At the r2SCAN+rVV10 level, C₂H₈Br₃CuNO in #2 shows a formation energy of -0.46 eV atom⁻¹.
At the r²SCAN level, Tl2Al2Sb2O7 in P-3m1 shows a formation energy of -2.00 eV atom⁻¹.
At the r2SCAN+rVV10 level, Na₄UZr₃Te₈ in #166 shows a formation energy of -1.10 eV atom⁻¹.
At the r²SCAN level, Ru5AuAl6 in Immm shows a formation energy of -0.74 eV atom⁻¹.
According to r2SCAN+rVV10, Cd(NO3)(OH)·H2O in Pbca has a formation energy of -0.93 eV atom⁻¹.
At the r2SCAN+U level, FeMoO4F in C2/c shows a formation energy of -2.00 eV atom⁻¹.
At the r²SCAN level, Sr2ScIr4Sn3 in P-4m2 shows a formation energy of -0.63 eV atom⁻¹.
At the r2SCAN+rVV10 level, Na2PaUSe4 in P2/m shows a formation energy of -1.53 eV atom⁻¹.